Simulation summary

formula  functional  shortest interatomic distance across the interface [Å]  interface dipole Δ [eV]
Pt(100)/GeAsSe(001) junction  r²SCAN+rVV10  2.38  0.807
R-3c TeO3(0001) on P3121 AlPO4(0001)  r²SCAN+rVV10  1.77  -1.84
TiGe₂(111)/CaH₂(011) junction  r²SCAN+rVV10  1.67  1.80
Fm-3m Ca(111) on P-3m1 CaZn2P2(0001)  r²SCAN+rVV10  2.95  -1.08